Simulation summary

Formula; Symmetry; Case; Functional; Result
Bi3Ni2MnO3(PO4)3; P-1, #2; temperature: 300, mass of: Bi, mass: 55.0; Boltzmann equation in r2SCAN+U, with Bi's mass set to 55; "r2SCAN+U BTE mode-averaged phonon linewidth normalized by frequency at 300 K with mass substitution on one element 2.20 %; 4ph share of the total scattering rate of heat-carrying phonons at 300 K (r2SCAN+U phonon BTE, mass substitution on one element) 7.0 %; κ-weighted median phonon MFP at 300 K with mass substitution on one element (Boltzmann transport, r2SCAN with Hubbard U) 28.1 nm"
Cr2TiV2O10; P21/c, #14; temperature: 300, mass of: Cr, mass: 27.0; Boltzmann equation in r2SCAN+U, with Cr's mass set to 27; "r2SCAN+U BTE mode-averaged phonon linewidth normalized by frequency at 300 K with mass substitution on one element 0.95 %; fraction of κL due to wave-like tunneling at 300 K from the r2SCAN+U Boltzmann transport equation with one element's atomic mass altered 5.23 %; 4ph share of the total scattering rate of heat-carrying phonons at 300 K (r2SCAN+U phonon BTE, mass substitution on one element) 2.8 %; κ-weighted median phonon MFP at 300 K with mass substitution on one element (Boltzmann transport, r2SCAN with Hubbard U) 67.0 nm"
WO2; Fm-3m, #225; temperature: 300, mass of: O, mass: 4.0; Boltzmann equation in r2SCAN+U, with O's mass set to 4; "r2SCAN+U BTE mode-averaged phonon linewidth normalized by frequency at 300 K with mass substitution on one element 0.48 %; fraction of κL due to wave-like tunneling at 300 K from the r2SCAN+U Boltzmann transport equation with one element's atomic mass altered 0.37 %; 4ph share of the total scattering rate of heat-carrying phonons at 300 K (r2SCAN+U phonon BTE, mass substitution on one element) 2.3 %; κ-weighted median phonon MFP at 300 K with mass substitution on one element (Boltzmann transport, r2SCAN with Hubbard U) 142.4 nm"
CdMn7In16O32; P-43m; temperature: 300, grain: 50, mass of: Cd, mass: 200.6; Boltzmann equation in r2SCAN+U, with Cd's mass set to 200.6; "r2SCAN+U BTE mode-averaged phonon linewidth normalized by frequency at 300 K with mass substitution on one element 1.43 %; 4ph share of the total scattering rate of heat-carrying phonons at 300 K (r2SCAN+U phonon BTE, mass substitution on one element) 3.8 %; κ-weighted median phonon MFP at 300 K with mass substitution on one element (Boltzmann transport, r2SCAN with Hubbard U) 246.7 nm"